Calculated properties

| Compound | Space group | Theory | Result |
|---|---|---|---|
| P2 Th1 Zn1 | P3m1 | DFT-r2SCAN | density 6.24 g/cm³; cohesive energy 4.46 eV/atom |
| Hf1 Nb1 P1 | Pnma | DFT-r2SCAN | density 10.00 g/cm³; energy above competing phases -86 meV/atom; cohesive energy 6.52 eV/atom; states at Fermi level 0.45 per eV per atom |